First-principles data

According to r2SCAN, Cs3Ag3As2 [R-3m] has a mass per unit volume of 5.413 g/cc, a mean nearest-neighbour (NN) spacing of 3.012 Å, a length of lattice vector a of 6.472 Å, a unit-cell edge length c of 22.13 Å and an average nearest-neighbor distance at the 2-coordinate Ag site of 2.542 Å.
According to PBEsol, RuPt2Ni2Ga5 [P4mm] has a mass per unit volume of 11.95 g/cc, a mean nearest-neighbour (NN) spacing of 2.554 Å, a length of lattice vector a of 3.035 Å, a unit-cell edge length c of 14.45 Å and an average nearest-neighbor distance at the 14-coordinate Ga site of 2.759 Å.
According to r2SCAN, ZrWCrC [P-6m2] has a mass per unit volume of 10.29 g/cc, a mean nearest-neighbour (NN) spacing of 2.267 Å, a length of lattice vector a of 2.955 Å, a unit-cell edge length c of 14.48 Å and an average nearest-neighbor distance at the 12-coordinate W site of 2.944 Å.
At the PBEsol level, Cu₃Li [Pm3̄m] shows a mass per unit volume of 7.081 g/cc, a mean nearest-neighbour (NN) spacing of 2.540 Å, a length of lattice vector a of 3.592 Å and an average nearest-neighbor distance at the 12-coordinate Li site of 2.540 Å.
At the HSE06+D3 level, Ca₂Al₂Se₃Te₂ [P3̄m1] shows a mass per unit volume of 3.966 g/cc, a mean nearest-neighbour (NN) spacing of 2.584 Å, a length of lattice vector a of 4.187 Å, a unit-cell edge length c of 17.27 Å and an average nearest-neighbor distance at the 6-coordinate Ca site of 2.926 Å.
At the PBEsol level, Cd₂SnSeTe₂ [Immm] shows a mass per unit volume of 7.051 g/cc, a mean nearest-neighbour (NN) spacing of 2.919 Å, a length of lattice vector a of 4.239 Å, a lattice parameter b of 5.916 Å, a unit-cell edge length c of 12.73 Å and an average nearest-neighbor distance at the 6-coordinate Cd site of 2.967 Å.
According to r2SCAN, TiW2 [P63/mmc] has a mass per unit volume of 13.40 g/cc, a mean nearest-neighbour (NN) spacing of 2.743 Å, a length of lattice vector a of 5.295 Å, a unit-cell edge length c of 8.486 Å and a mean radius of the first coordination shell around the tungsten site of 2.827 Å.
As measured, AgCl (Fm-3m) has a density of 5.571 g/cm³ (chlorargyrite, rock salt, 299 K, X-ray diffraction) and a = 5.547 Å (sodium chloride structure). At the PBEsol level, rock-salt AgCl [Fm3̄m] shows a mass per unit volume of 5.897 g/cc, a mean nearest-neighbour (NN) spacing of 2.722 Å, a length of lattice vector a of 5.445 Å and an average nearest-neighbor distance at the 6-coordinate Ag site of 2.722 Å.
At the r2SCAN level, MgAl₂SiO₆ [R3̄] shows a mass per unit volume of 3.782 g/cc, a mean nearest-neighbour (NN) spacing of 1.829 Å, a length of lattice vector a of 4.874 Å, a unit-cell edge length c of 12.96 Å and an average nearest-neighbor distance at the 3-coordinate Al site of 1.831 Å.
According to r2SCAN, LiMgPtPb [F4̄3m] has a mass per unit volume of 10.07 g/cc, a mean nearest-neighbour (NN) spacing of 2.853 Å, a length of lattice vector a of 6.589 Å and an average nearest-neighbor distance at the 8-coordinate Pb site of 2.853 Å.
When Mn3IrN (Pm-3m) is measured, a = 3.913 Å (cubic antiperovskite). At the PBEsol level, Mn3IrN [Pm-3m] (remark: not the ground state; doubtful) shows a mass per unit volume of 12.01 g/cc, a mean nearest-neighbour (NN) spacing of 2.012 Å, a length of lattice vector a of 3.715 Å and an average nearest-neighbor distance at the 2-coordinate Mn site of 1.858 Å.
According to r2SCAN, Ru₂Co₃PtAl₂ [Pmmm] has a mass per unit volume of 10.51 g/cc, a mean nearest-neighbour (NN) spacing of 2.528 Å, a length of lattice vector a of 3.626 Å, a lattice parameter b of 3.777 Å, a unit-cell edge length c of 7.244 Å and an average nearest-neighbor distance at the 12-coordinate Ru site of 2.599 Å.
As measured, Nb (Im-3m) has a density of 8.578 g/cm³ (single crystal, 300 K). At the PBEsol level, A15 Nb shows a mass per unit volume of 8.612 g/cc, a mean nearest-neighbour (NN) spacing of 2.694 Å, a length of lattice vector a of 5.233 Å and a mean radius of the first coordination shell around the niobium site of 3.015 Å.
According to r2SCAN, NbNi₄ [I4/m] has a mass per unit volume of 9.259 g/cc, a mean nearest-neighbour (NN) spacing of 2.497 Å, a length of lattice vector a of 5.751 Å, a unit-cell edge length c of 3.553 Å and an average nearest-neighbor distance at the 12-coordinate Nb site of 2.568 Å.
According to r2SCAN, PtPdZnGa [P4mm] has a mass per unit volume of 12.66 g/cc, a mean nearest-neighbour (NN) spacing of 2.662 Å, a length of lattice vector a of 2.845 Å, a unit-cell edge length c of 7.080 Å and an average nearest-neighbor distance at the 12-coordinate Zn site of 2.752 Å.
According to r2SCAN, W₄Ta₃Mo₉ [Pm3̄m] (+0.8% biaxial strain parallel to (110)) has a mass per unit volume of 13.69 g/cc, a mean nearest-neighbour (NN) spacing of 2.744 Å, a shortest Mo–neighbor distance in the first coordination shell of 2.735 Å, a distance from Mo to its farthest first-shell neighbor of 2.794 Å and a lattice strain Δd/d_0 of the (110) planes of -0.774 %.